First-principles data

Task: estimate the r²SCAN result for cubic TiRh₇ [Fm3̄m] ((001) biaxial strain, ε = +1%) (remark: without LO-TO splitting).
Answer: highest optical phonon frequency at Γ 254 1/cm